Computed values

tetragonal CoPtNi3 (I4mm) by PBEsol (remark: without LO-TO splitting) → highest-frequency Γ mode without LO–TO splitting 268 1/cm
monoclinic Pd4CuIn (C2/m) by PET-MAD-S 1.6 (machine-learned potential) (remark: without LO-TO splitting) → highest-frequency Γ mode without LO–TO splitting 205 1/cm
trigonal barium metatantalate (P-31m) by PBEsol (remark: without LO-TO splitting) → highest-frequency Γ mode without LO–TO splitting 759 1/cm
hexagonal Zr2N2Te (P63/mmc) by PBEsol (remark: without LO-TO splitting) → highest-frequency Γ mode without LO–TO splitting 573 1/cm
monoclinic Sr5S4Se (C2/m) by PBEsol (remark: without LO-TO splitting) → highest-frequency Γ mode without LO–TO splitting 238 1/cm
hexagonal Mn2IrN (P-6m2) by PBEsol (remark: without LO-TO splitting) → highest-frequency Γ mode without LO–TO splitting 573 1/cm
Sr4Ag (Fdd2) by PET-OMat-S (machine-learned potential) (remark: without LO-TO splitting) → highest-frequency Γ mode without LO–TO splitting 127 1/cm
Mg3La2Pd2 (C2/m) by MACE-MPA-0 (machine-learned potential) (remark: without LO-TO splitting) → highest-frequency Γ mode without LO–TO splitting 231 1/cm
tetragonal LaRuNiGa2 (P4/nmm) by MACE-MPA-0 (machine-learned potential) (remark: without LO-TO splitting) → highest-frequency Γ mode without LO–TO splitting 214 1/cm
monoclinic Ti4CO5 (C2/m) by MACE-MPA-0 (machine-learned potential) (remark: without LO-TO splitting) → highest-frequency Γ mode without LO–TO splitting 570 1/cm
CsTiTe2 (C2/c) by PET-OMat-S+D3(BJ) (machine-learned potential) (remark: without LO-TO splitting) → highest-frequency Γ mode without LO–TO splitting 287 1/cm
hexagonal Ta4AuC2As (P-6m2) by PET-OMat-S (machine-learned potential) (remark: without LO-TO splitting) → highest-frequency Γ mode without LO–TO splitting 653 1/cm
Ba2CrO3F (P4/nmm) by PBEsol (remark: without LO-TO splitting) → highest-frequency Γ mode without LO–TO splitting 620 1/cm
monoclinic Ru3Pt2Ag (Cm) by PET-OMat-S (machine-learned potential) (remark: without LO-TO splitting) → highest-frequency Γ mode without LO–TO splitting 223 1/cm
monoclinic TiCoSi (P21/m) by PBEsol (remark: without LO-TO splitting) → highest-frequency Γ mode without LO–TO splitting 455 1/cm
orthorhombic MnFe5Co2 (Cmm2) by MEAM (force field) (remark: without LO-TO splitting) → highest-frequency Γ mode without LO–TO splitting 289 1/cm
monoclinic Ca2HgBr6 (C2/m) by MACE-MPA-0+D3(BJ) (machine-learned potential) (remark: without LO-TO splitting) → highest-frequency Γ mode without LO–TO splitting 227 1/cm
cubic Ba2LaRhO6 (Fm-3m) by MACE-MPA-0 (machine-learned potential) (remark: without LO-TO splitting) → highest-frequency Γ mode without LO–TO splitting 683 1/cm
trigonal K2AgCoH6 (P-3m1) by PBEsol (remark: without LO-TO splitting) → highest-frequency Γ mode without LO–TO splitting 1756 1/cm
K2NaIrH6 (Fm-3m) by SevenNet-l3i5 (machine-learned potential) (remark: without LO-TO splitting) → highest-frequency Γ mode without LO–TO splitting 2083 1/cm
monoclinic Ta5Co (C2/m) by MACE-MPA-0 (machine-learned potential) (remark: without LO-TO splitting) → highest-frequency Γ mode without LO–TO splitting 150 1/cm
tetragonal La4Y4Sc (I4/mmm) by PBEsol+SOC (remark: without LO-TO splitting) → highest-frequency Γ mode without LO–TO splitting 151 1/cm
cubic Fr2TaCl6 (Fm-3m) by PET-MAD-S 1.6 (machine-learned potential) (remark: without LO-TO splitting) → highest-frequency Γ mode without LO–TO splitting 317 1/cm
tetragonal Ga5PAs2Sb2 (I-4m2) by PBEsol (remark: without LO-TO splitting) → highest-frequency Γ mode without LO–TO splitting 329 1/cm